Simulation summary

HSE06-D3//r2SCAN+rVV10 gives benzaldehyde adsorbed on Si(100)-(2×1), with one Cl on each dimer atom (coverage 0.85 per nm², reacted: its O on 1 Si, 1 of its C on 1 Si, inserted into a surface bond, and in the surface 1 Si-Si bond opened) (remark: not checked against measurements; other products may be lower) an adsorption energy of the reacted state relative to the gas-phase molecule (negative if exothermic) of -1.01 eV.